DFT results

When the (0 1 0) face of O6 Se2 Si1 (P2_1/c, #14) (6.5 Å slab) is calculated with rSCAN (remark: doubtful: it includes the strain energy of another functional's geometry), the surface energy γ is 1.37 J/m².

We ran PBE+D3(BJ) on a sheet of Sn5S9Se (Cm) (1 layer) (remark: doubtful) and found that its conduction band minimum below the vacuum level is 5.22 eV.

When Sn_Sb (next to 1 Al and 3 B) in Al1 B1 Sb2 (P3m1, #156) (1 out of 18) is calculated with DFT-PBE, the DOS within ~0.4 eV of EF is 0.103 states/eV per atom.

We ran PBE+D3(BJ) on S4 Sn1 V1 (C2/m, #12) and found that its magnetization M is 0.12 μB per atom.